r²SCAN+rVV10 run on pyrite-type CdSe2 finished: rms atomic displacement of cadmium per Cartesian direction at 0 K = 0.047 Å, rms atomic displacement of selenium per Cartesian direction at 0 K = 0.044 Å
r2SCAN run on In5S5Br [Pmn2_1] finished: rms atomic displacement of indium per Cartesian direction at 0 K = 0.047 Å, rms atomic displacement of sulfur per Cartesian direction at 0 K = 0.054 Å, rms atomic displacement of bromine per Cartesian direction at 0 K = 0.050 Å